Calculated properties

HISS run on Mn₃Se₄Te₂ (P3m1), neutral tellurium antisite on the selenium site (site 1 of 4), 36-atom simulation cell (remark: doubtful: the k-mesh, or the interpolation on it, may be too coarse) finished: M_tot per cell = 36.82 μ_B
GGA-PBEsol run on In8P7Sb (R3m), neutral In vacancy (site 1 of 8), 48-atom cell (remark: doubtful: the moment doesn't fit the electron count, so bands are partly filled on this k-mesh) finished: M_tot per cell = 0.773 μ_B, largest on-site spin moment = 0.134 μ_B
r²SCAN run on NbKO₃ (Fd3̄m), niobium-site zirconium, 1 of 8 replaced finished: M_tot per cell = 1 μ_B, largest on-site spin moment = 0.062 μ_B
r²SCAN+rVV10 run on FeRuSr₂O₆ (C2/m), neutral iron vacancy, 40-atom simulation cell finished: M_tot per cell = 24 μ_B, largest on-site spin moment = 3.971 μ_B